DFT results

We ran r²SCAN on monoclinic Ca4GeN4 [C2/c, no. 15] and found that its magnetization M is 0.0 Bohr magnetons per atom.
We ran r²SCAN on orthorhombic Cu2Pr2Ge3 [Cmcm, no. 63] and found that its atomic volume is 20 Å^3/atom.
When trigonal InVTiC (10-10) [P-3m1, no. 164] is calculated with r²SCAN, the workfunction is 4.1 eV.
We ran r²SCAN on orthorhombic ZnCuPr [Pnma, no. 62] (remark: 4f moments left out) and found that its magnetization M is 0.0 Bohr magnetons per atom.
When orthorhombic ZrLu2O5 [Cmcm, no. 63] (temperature: 300, grain: 20, mass of: Lu, mass: 27.0) is calculated with Boltzmann equation in r²SCAN, with Lu's mass set to 27, the relative coherence contribution to the lattice thermal conductivity at room temperature (BTE, r2SCAN, one element's mass changed) is 3.61 %, the four-phonon contribution to the total scattering rate of heat-carrying phonons at room temperature with one element's mass modified (BTE, r2SCAN) is 7.1 %, the phonon mean free path at 50% cumulative lattice thermal conductivity at room temperature (BTE, r2SCAN, one element's mass changed) is 75.4 nm, the r2SCAN phonon thermal conductivity in the a direction at room temperature from Boltzmann transport theory with one element's mass artificially altered is 14.78 W/(m K), the r2SCAN lattice thermal conductivity κ_lat in the b direction at room temperature from the Boltzmann transport equation with one element's mass altered is 9.68 W/(m K) and the r²SCAN Boltzmann transport lattice thermal conductivity κ_lat along c at room temperature with an artificial mass for one element is 15.50 W/(m K).
When orthorhombic Ir7Fe5 [Cmmm, no. 65] is calculated with r²SCAN, the TDDFT absorption depth at 30.4 nm is 14.6 nm, the TDDFT absorption depth at 58.4 nm is 4.5 nm, the reflectivity at 30.4 nm (TDDFT) is 1.87 % and the reflectivity at 58.4 nm (TDDFT) is 23.1 %.
When BeSO4 [I-4] is calculated with HSE, the computed VBM–CBM gap is 9.2 eV.
We ran r²SCAN+rVV10 on CuZnGaSe3 [Cm] and found that its theoretical density is 5.52 g/cm3, its ΔE vs. competing phases is 15 meV atom⁻¹ and its crystal binding energy relative to isolated atoms is 3.46 eV atom⁻¹.
We ran r²SCAN on orthorhombic Ta2ZrC3 [Immm, no. 71] and found that its width of the energy window where the principal components of Re ε differ in sign is 0.00 eV, its metric chroma (C*) is 19, its L* colour parameter is 64, its colour coordinate a* is 16, its yellowness (b*) is 12 and its smallest principal value of ħω_p is 6.40 eV.
When monoclinic Ti2BaO5 [C2, no. 5] is calculated with the Bethe-Salpeter equation (on r²SCAN's bands, from G0W0's gap), the computed lowest dipole-allowed excitonic transition energy (using the G_0W_0 gap) is 4.35 eV.
When BaBi2Nb2O9 [I4/mmm] is calculated with r²SCAN, the r2SCAN electronic dielectric constant is 5.98.
We ran r²SCAN on triclinic SnCdGeAsP (120) [P1, no. 1] (remark: may be polar) and found that its specific surface energy is 0.7 J m⁻².
When monoclinic InRb2Ge4As7 [Cm, no. 8] is calculated with r²SCAN, the enthalpy of formation is -0.3 eV atom⁻¹.
When NaCu4S4 [P-3m1] is calculated with r²SCAN, the magnetization M is 0.0 Bohr magnetons per atom.
We ran r²SCAN+rVV10 on GeSb4Se7 [P-3m1] and found that its atomic volume is 26 Å^3/atom.
When tetragonal InNaTe2 [I4/mcm, no. 140] is calculated with r²SCAN, the theoretical density is 5.13 g/cm3, the ΔE vs. competing phases is 7 meV atom⁻¹ and the crystal binding energy relative to isolated atoms is 2.75 eV atom⁻¹.
When orthorhombic Nb2BC [Cmcm, no. 63] is calculated with r²SCAN, the second-largest principal plasma energy ħω_p as a fraction of the largest is 0.97, the α_sol (flat surface) is 45 %, the luminous transmittance in daylight (200 nm film) is 0.00 %, the −Re(ε)/Im(ε) at a wavelength of 555 nm is 0.00, the spectral reflectance at 555 nm is 50 % and the absolute reflectance anisotropy between polarizations at 555 nm is 12 points.
We ran r²SCANh on LuTa7O19 [P-6c2] and found that its computed min. direct gap is 4.70 eV, its computed band-gap energy (incl. SOC) is 4.48 eV, its theoretical density is 8.81 g/cm3 and its ΔE vs. competing phases is 2 meV atom⁻¹.
We ran r²SCAN on Zr3Zn3N [Fd-3m] and found that its theoretical density is 7.29 g/cm3, its ΔE vs. competing phases is -23 meV atom⁻¹, its crystal binding energy relative to isolated atoms is 4.60 eV atom⁻¹ and its electronic DOS g(EF) is 0.54 per eV per atom.
When monoclinic Fe12Gd2P7 (001) [Pm, no. 6] is calculated with r²SCAN, the specific surface energy is 1.6 J m⁻².
When orthorhombic Mg3Te2Se [Cmc21, no. 36] is calculated with r²SCAN+rVV10, the theoretical density is 3.66 g/cm3, the ΔE vs. competing phases is 13 meV atom⁻¹ and the crystal binding energy relative to isolated atoms is 3.36 eV atom⁻¹.
When bct Sn [I4/mmm] is calculated with r²SCAN, the enthalpy of formation is 0.2 eV atom⁻¹. In experiments on Sn (I4/mmm), the formation enthalpy is -0.5 kcal/mol (II).
When rhombohedral CdPb3Se4 [R-3m, no. 166] is calculated with r²SCAN+rVV10, the enthalpy of formation is -0.7 eV atom⁻¹.
We ran a photodiode's simulation (drift-diffusion, with HSE06's gap and AMSET on r²SCAN's bands) on rhombohedral YOF [R-3m] and found that its efficiency-bandwidth product is 0.00 GHz and its QE (λ = 193 nm) is 0.00 %.